GGA-PBEsol gives a neutral Ta vacancy (site 1 of 2) in Ti2CrTa3C6 (space group C2/m) (24-atom cell, from the pure elements) a formation energy of 6.06 eV. r²SCAN gives a neutral oxygen-site vacancy in GeO2 (space group I-42d) (24-atom supercell, Ge-rich conditions) a formation energy of 0.52 eV. BLYP predicts that a neutral hafnium-site vacancy (site 1 of 2) in Hf4AlC2Te (space group P-6m2) (vs. pure elements, 32 atoms/cell) (remark: doubtful: it includes the strain energy of another functional's geometry) has a formation energy of 2.35 eV. GGA-PBEsol predicts that a neutral tellurium-site vacancy (site 6 of 6) in Mg3Cd2HgTe6 (space group Cm) (vs. pure elements, 36 atoms/cell) has a formation energy of 3.02 eV. r2SCAN+rVV10 gives a neutral cobalt-site vacancy in FeCo2PtNi4 (space group Pmmm) (vs. pure elements, 32 atoms/cell) a formation energy of 1.61 eV. r2SCAN-L predicts that a neutral Nb-on-Zr antisite in ZrNb4VN6 (space group R3) (48-atom cell, from the pure elements) (remark: doubtful: it includes the strain energy of another functional's geometry) has a formation energy of 0.93 eV. r²SCAN predicts that a neutral zinc-site vacancy in LaPt2Zn4 (space group P42/mnm) (vs. pure elements, 28 atoms/cell) has a formation energy of 1.31 eV. SOGGA gives a neutral silver-on-copper antisite defect (12-fold site) in Ag2Cu (space group P-3m1) (36-atom supercell, Cu-rich conditions) (remark: doubtful: it includes the strain energy of another functional's geometry) a formation energy of -0.41 eV. r2SCAN+SOC predicts that a neutral titanium-on-hafnium antisite defect in HfTiN (space group P3m1) (vs. pure elements, 27 atoms/cell) (remark: doubtful: it includes the strain energy of another functional's geometry) has a formation energy of -0.13 eV. GGA-PBEsol gives a neutral Hf vacancy (site 2 of 3) in Hf3ZrS6Se2 (space group P3m1) (48-atom cell, from the pure elements) (remark: doubtful: it includes the strain energy of another functional's geometry) a formation energy of 7.38 eV. r2SCAN-L gives a neutral gallium-site vacancy (site 1 of 2) in In2GaN3 (space group R3) (vs. pure elements, 24 atoms/cell) (remark: doubtful: it includes the strain energy of another functional's geometry) a formation energy of 6.91 eV. r²SCAN predicts that a neutral oxygen-site vacancy (4-fold site) in FeBiO4 (space group Cmmm) (vs. pure elements, 24 atoms/cell) (remark: doubtful: a label or description may not fit the structure that was computed) has a formation energy of 1.11 eV. HSE gives a neutral tantalum-on-germanium antisite defect in Ta4AlGe (space group I422) (vs. pure elements, 24 atoms/cell) (remark: doubtful: it includes the strain energy of another functional's geometry) a formation energy of 3.79 eV. BEEF-vdW predicts that a neutral indium-site vacancy in Ti3In (space group Fm-3m) (32-atom supercell, Ti-rich conditions) (remark: doubtful: it includes the strain energy of another functional's geometry) has a formation energy of 2.15 eV. HSE predicts that a neutral S vacancy (site 5 of 5) in W2Sn2S7Se (space group Cm) (36-atom cell, from the pure elements) (remark: doubtful: it includes the strain energy of another functional's geometry) has a formation energy of 1.20 eV. HSE predicts that a neutral antimony-on-indium antisite defect (site 3 of 6) in In6P2As3Sb (space group P3m1) (vs. pure elements, 36 atoms/cell) (remark: doubtful: it includes the strain energy of another functional's geometry) has a formation energy of 0.23 eV. SOGGA predicts that a neutral cobalt-site vacancy (next to 4 Ni and 8 Pt) in Co3Pt4Ni (space group I4/mmm) (vs. pure elements, 32 atoms/cell) (remark: doubtful: it includes the strain energy of another functional's geometry) has a formation energy of 1.63 eV. PET-OMat-S+D3(BJ) (machine-learned potential) gives a neutral iodine-site vacancy in NbVI6 (space group P-31m) (vs. pure elements, 24 atoms/cell) a formation energy of 2.32 eV. r²SCAN gives a neutral titanium-on-chromium antisite defect (next to 3 C and 3 N) in Ti4Cr2C3N3 (space group P3m1) (vs. pure elements, 48 atoms/cell) a formation energy of -2.21 eV. r2SCAN+D3(BJ) gives a neutral tellurium-site vacancy in RbLiTe (space group P4/nmm) (vs. pure elements, 48 atoms/cell) a formation energy of 4.71 eV. r²SCAN predicts that a neutral Ca vacancy (16-fold site) in Ca3Pt2Ni7 (space group R-3m) (36-atom cell, from the pure elements) (remark: doubtful: it includes the strain energy of another functional's geometry) has a formation energy of 2.40 eV. LDA gives a neutral oxygen self-interstitial in LiIrBi2O6 (space group R3) (vs. pure elements, 30 atoms/cell) (remark: doubtful: it includes the strain energy of another functional's geometry) a formation energy of 0.40 eV. r2SCAN+rVV10 gives a neutral germanium-on-nickel antisite defect (next to 2 Ge, 4 Ni and 4 Si) in Ni3GeSi2 (space group P21/m) (vs. pure elements, 24 atoms/cell) a formation energy of 3.70 eV. r²SCAN gives a neutral As vacancy (site 6 of 7) in Ga3Al4As7 (space group Cm) (28-atom cell, from the pure elements) a formation energy of 4.23 eV. HSE gives a neutral As vacancy in Mo2P3As (space group Cm) (36-atom cell, from the pure elements) (remark: doubtful: it includes the strain energy of another functional's geometry) a formation energy of 3.39 eV. r²SCAN gives a neutral palladium self-interstitial in Zr3Pd3Zn2Al (space group Amm2) (vs. pure elements, 27 atoms/cell) a formation energy of 1.11 eV. r2SCAN+rVV10 gives the neutral hydrogen interstitial in YC (space group C2/m) (24-atom supercell, C-rich conditions) a formation energy of -1.23 eV. GGA-PBEsol gives the neutral carbon interstitial in Ta6Mo5Co (space group Immm) (vs. pure elements, 24 atoms/cell) a formation energy of 0.11 eV. r2SCAN+rVV10 gives a neutral indium-site vacancy (next to 1 N) in In5NP4 (space group I-4) (vs. pure elements, 30 atoms/cell) (remark: doubtful: it includes the strain energy of another functional's geometry) a formation energy of 3.68 eV. GGA-PBEsol predicts that a neutral germanium-site vacancy in LaRu2GeN (space group Cmcm) (vs. pure elements, 30 atoms/cell) has a formation energy of 3.84 eV. PET-OMat-S (machine-learned potential) predicts that a neutral nickel-on-platinum antisite defect in Co2PtNi2Al3 (space group Cmmm) (vs. pure elements, 32 atoms/cell) has a formation energy of 0.38 eV. GGA-PBEsol gives a neutral titanium-site vacancy (site 2 of 3) in Ti3Mo2Al2C3 (space group R3m) (vs. pure elements, 40 atoms/cell) a formation energy of 5.32 eV.